Calculated properties

IrSi (iridium monosilicide) (space group Pnma, #62), solute Li atoms, rich limits from the elemental reference phases or the onset of spontaneous vacancy formation, neglecting secondary compound phases / optB86b-vdW on r2SCAN geometries (remark: not checked against measurements) / equilibrium E_a for interstitial diffusion from the ground-state site, Ir-rich 1.57 eV / equilibrium E_a for interstitial diffusion from the ground-state site, Si-rich 2.86 eV
ZrSi2 (zirconium disilicide) (space group Cmcm, #63), solute Co atoms, rich limits from the elemental reference phases or the onset of spontaneous vacancy formation, neglecting secondary compound phases / r2SCAN (remark: not checked against measurements) / equilibrium E_a for interstitial diffusion from the ground-state site, Zr-rich 3.78 eV / equilibrium E_a for interstitial diffusion from the ground-state site, Si-rich 3.78 eV
W2C (space group P-31m), dissolved Rh, rich limits set by the pure elements or spontaneous vacancies, ignoring other compounds / RPBE on r2SCAN geometries (remark: not checked against measurements) / equilibrium E_a for interstitial diffusion from the ground-state site, W-rich 4.89 eV / equilibrium E_a for interstitial diffusion from the ground-state site, C-rich 4.94 eV